First-principles data

compound  symmetry  functional  electron effective mass [mₑ]
Rb4CaCd3Cl12  Im-3m  r²SCAN+rVV10  0.38
KCuFe(PO4)2  P2_1/c  r²SCAN+U  36.00
TlPF6  R-3m  DFT (r2SCAN)  0.90
ZnRhPuO6  P-31c  DFT (r2SCAN)  6.60